Calculations on neutral Va_Ni (12-fold site) in Ni7GaP2 [#139] (supercell size: 50 atoms) with HSEsol yield a density of states within about 0.4 eV of the Fermi energy of 0.301 states/eV per atom.
Calculations on Ga_Sb in americium monoantimonide (AmSb) [#166] (1 of 14 replaced) with PBEsol (remark: doubtful) yield a density of states within about 0.4 eV of the Fermi energy of 2.363 states/eV per atom.
With r2SCAN, we obtain for Fe5Pt4Ni7 [#47] a density of states within about 0.4 eV of the Fermi energy of 0.635 states/eV per atom, a spin polarisation in the vicinity of the Fermi level of -58.89 %, a polycrystalline shear modulus in the Voigt-Reuss-Hill approximation of 94.23 GPa, a VRH-averaged elastic modulus E of 245.9 GPa, a max. atomic spin moment m_s of 3.372 μ_B and a Poisson's ratio (Hill) of 0.305.
With SOGGA, we obtain for Li_Ga in Sc2ZnGa [#123] (1 of 8 replaced) a density of states within about 0.4 eV of the Fermi energy of 0.712 states/eV per atom.
With r2SCAN+SOC, we obtain for Nb substituting for Ta in Ti3TaRu2 [P4/mmm] (1 in 4) a density of states within about 0.4 eV of the Fermi energy of 0.611 states/eV per atom.
Calculations on a neutral Ga-on-Pt antisite in ScPt2Zn2Ga2 [R-3m] (28-atom cell) with HSE06 yield a density of states within about 0.4 eV of the Fermi energy of 0.317 states/eV per atom.
Calculations on F_O (2-fold site) in CdPtRh2O6 [#65] (1 of 24 replaced) with r2SCAN yield a density of states within about 0.4 eV of the Fermi energy of 0.602 states/eV per atom.
Calculations on Bi substituting for Cu in Mg4CuO5 [I4/mmm] (1 in 5) with r2SCAN+D3(BJ) yield a density of states within about 0.4 eV of the Fermi energy of 0.097 states/eV per atom, a spin polarisation in the vicinity of the Fermi level of -68.36 %, a M_tot per cell of 2.999 μ_B and a max. atomic spin moment m_s of 0.510 μ_B.
Calculations on Al substituting for Pd (11-fold site) in Pd2Si [P-62m] (2.78% Al) with r2SCAN yield a density of states within about 0.4 eV of the Fermi energy of 0.155 states/eV per atom.
With rVV10, we obtain for HfNi3Ge2 [#194] a density of states within about 0.4 eV of the Fermi energy of 0.572 states/eV per atom.
Calculations on a neutral V vacancy (12-fold site) in V5Cr [P63/mmc] (36-atom cell) with PBEsol yield a density of states within about 0.4 eV of the Fermi energy of 0.899 states/eV per atom.
With PBEsol, we obtain for In6Al5GeP10Sb2 [#8] (short dopant–dopant distance) a density of states within about 0.4 eV of the Fermi energy of 0.140 states/eV per atom.
With HSE06, we obtain for neutral H_i in Ga6NAs4Sb [#8] (supercell size: 36 atoms) a density of states within about 0.4 eV of the Fermi energy of 0.069 states/eV per atom.
Calculations on I_Se (site 1 of 3) in ordered PtSSe0.6Te0.4 [#156] (1 of 9 replaced) with HSE06+D3(BJ) (remark: doubtful: it relaxed to a cell whose proportions differ from the given one's by over 8%) yield a density of states within about 0.4 eV of the Fermi energy of 0.230 states/eV per atom.
Calculations on neutral Sc_Al in Sc3AgAl3Ge2 [#157] (supercell size: 27 atoms) with MN12-SX yield a density of states within about 0.4 eV of the Fermi energy of 0.399 states/eV per atom.
Calculations on Sr2Ir3O8 [C2/m] with r2SCAN yield a density of states within about 0.4 eV of the Fermi energy of 0.332 states/eV per atom, a spin polarisation in the vicinity of the Fermi level of -23.10 % and a max. atomic spin moment m_s of 0.401 μ_B.
Calculations on Ga substituting for Si (site 1 of 4) in TiSi4TaC6 [P3m1] (1 in 16) with r2SCAN+SOC yield a density of states within about 0.4 eV of the Fermi energy of 0.160 states/eV per atom.
With PBEsol+SOC, we obtain for In_Al (12-fold site) in CoAg2Al2 [#107] (1 of 10 replaced) a density of states within about 0.4 eV of the Fermi energy of 0.532 states/eV per atom, a M_tot per cell of 2.663 μ_B, a max. atomic spin moment m_s of 0.582 μ_B and a maximum on-site orbital magnetic moment (absolute value) of 0.026 μ_B.
With PBEsol, we obtain for neutral Ca_Al in Ca2PtAl3 [#166] (supercell size: 24 atoms) a density of states within about 0.4 eV of the Fermi energy of 0.485 states/eV per atom.
Calculations on palladium monosilicide (PdSi) [#129] with r2SCAN+rVV10 yield a density of states within about 0.4 eV of the Fermi energy of 0.244 states/eV per atom.
Calculations on Y2RhPt5 [#55] with MS-PBEl yield a density of states within about 0.4 eV of the Fermi energy of 0.737 states/eV per atom.
Calculations on Sb_Ru in NbRu2Al [#225] (25% Sb substitution) with PBEsol+SOC yield a density of states within about 0.4 eV of the Fermi energy of 0.499 states/eV per atom.
With r2SCAN, we obtain for neutral Va_Rh (site 4 of 5) in VFeRh14 [#123] (supercell size: 32 atoms) a density of states within about 0.4 eV of the Fermi energy of 1.156 states/eV per atom, a spin polarisation in the vicinity of the Fermi level of 1.59 %, a M_tot per cell of 7.592 μ_B and a max. atomic spin moment m_s of 3.406 μ_B.
Calculations on TiNiGe [#129] with r2SCAN-L yield a density of states within about 0.4 eV of the Fermi energy of 0.574 states/eV per atom.
Calculations on Al_Zn (site 1 of 2) in SrAg6Zn6 [#12] (1 of 12 replaced) with r2SCAN yield a density of states within about 0.4 eV of the Fermi energy of 0.300 states/eV per atom.
With HSE06+D3(BJ), we obtain for neutral Va_Se (site 1 of 6) in TaSn3S2Se6 [#156] (supercell size: 48 atoms) (remark: doubtful: the average over energy may be far from the value at the Fermi level itself, and can even change the other way) a density of states within about 0.4 eV of the Fermi energy of 0.077 states/eV per atom.
Calculations on WRu3Si2 [#123] with LDA yield a density of states within about 0.4 eV of the Fermi energy of 0.412 states/eV per atom, a polycrystalline shear modulus in the Voigt-Reuss-Hill approximation of 144.5 GPa, a VRH-averaged elastic modulus E of 375.7 GPa, an elastic stiffness constant C11 of 577.4 GPa, an elastic stiffness constant C12 of 149.9 GPa and an elastic stiffness constant C13 of 216.0 GPa.
With r2SCAN+SOC, we obtain for a neutral Ta vacancy in Ta2Nb3Ru5 [P2/m] (30-atom cell) a density of states within about 0.4 eV of the Fermi energy of 0.657 states/eV per atom.
With HSE06, we obtain for neutral Va_Mg in ordered Mg0.5Zn0.5La2 [#123] (supercell size: 24 atoms) a density of states within about 0.4 eV of the Fermi energy of 1.022 states/eV per atom.
Calculations on Pt_Au (3-fold site) in Sr3Au4Al2 [#12] (1 of 12 replaced) with optB88-vdW yield a density of states within about 0.4 eV of the Fermi energy of 0.548 states/eV per atom.
With rMS-RPBEl, we obtain for Zr3Ir2RhIn3 [#189] (remark: doubtful: the average over energy may be far from the value at the Fermi level itself, and can even change the other way) a density of states within about 0.4 eV of the Fermi energy of 0.519 states/eV per atom.
Calculations on neutral Va_O in Cd2OTe [#122] (supercell size: 32 atoms) with PBEsol yield a density of states within about 0.4 eV of the Fermi energy of 0.099 states/eV per atom.